First-principles data

| crystal | case | method | remark | result |
|---|---|---|---|---|
| amorphous multicomponent oxide with In, Ga and Zn cations in a mole ratio of 2:1:3 | H on metal at an O vacancy holding two H (charge +2) | r²SCAN | such values missed their lab check, which had only other elements; a learned potential made the glass; some sites include a lasting rearrangement of the glass | mean abs(C_Q) for ²H over 7 sites 0.053 MHz; unsigned quadrupolar coupling C_Q of the ²H nucleus, lowest value among 7 sites 0.028 MHz; maximum magnitude of the ²H quadrupolar coupling constant C_Q over 7 sites 0.065 MHz; ²H C_Q magnitude std. dev. (1σ, 7 sites) 0.012 MHz |
| amorphous multicomponent oxide with In, Ga and Zn cations in a mole ratio of 10:1:1 | H on metal at an O vacancy holding two H (charge 0) | r²SCAN | such values missed their lab check, which had only other elements; a learned potential made the glass; some sites include a lasting rearrangement of the glass | mean abs(C_Q) for ²H over 14 sites 0.056 MHz; unsigned quadrupolar coupling C_Q of the ²H nucleus, lowest value among 14 sites 0.027 MHz; maximum magnitude of the ²H quadrupolar coupling constant C_Q over 14 sites 0.084 MHz; ²H C_Q magnitude std. dev. (1σ, 14 sites) 0.017 MHz |